Computed values

Crystal & Case & Functional & Remark & Result \\
\hline
rutile cell of 8 TiO$_2$ formula units with substitution of 2 In for Ti and 2 Cl for O & lowest arrangement found, stress-free, space group Imma & r2SCAN+rVV10 & not checked against measurements & In-site ECoN 5.5; maximum displacement of indium atoms from their ideal sites 0.00 angstrom; maximum displacement of oxygen atoms from their ideal sites 0.27 angstrom; maximum displacement of chlorine atoms from their ideal sites 0.17 angstrom \\
2H-molybdenum(IV) selenide & Br incorporated on the Se sublattice, with the pure elements as reservoirs & rev-vdW-DF2 with HSE06 band edges & not checked against measurements & E$_{form}$ (E$_F$ at midgap) 1.00 eV; lowest-formation-energy charge state at midgap 1 e \\